1. methylated amorphous SiO2 (a model of SiOCH), with 2.8 Si-CH3 and 1.4 OH per nm², reaction O-H* + SiH3Cl → O-SiH3* + HCl, 1.45 nm² cell, gas at 10 Pa: transition-state theory on r2SCAN+rVV10 (remark: this method missed its lab check on sticking probabilities; one patch of a glass that a learned potential made; the slab may have a lower form) log10 of the net turnover frequency in s⁻¹ at 150 °C, neglecting competing reactions -7.4, log10 of the net turnover frequency in s⁻¹ at 250 °C, neglecting competing reactions -5.9, log10 of the net turnover frequency in s⁻¹ at 350 °C, neglecting competing reactions -4.9, log10 of the net turnover frequency in s⁻¹ at 450 °C, neglecting competing reactions -4.1